Formula & Space group & Functional & Remark & Mixing energy relative to Zr$_2$SeTe$_3$ and Zr$_2$SeS$_3$ in the Pm structure [meV/atom] \\
\hline
Zr$_4$Se$_2$Te$_3$S$_3$ & Cm & optB88-vdW & doubtful: it includes the strain energy of another functional's geometry & 14.26 \\
Zr$_4$Se$_2$TeS$_5$ & Cm & vdW-DF-cx & doubtful: it includes the strain energy of another functional's geometry & 10.91 \\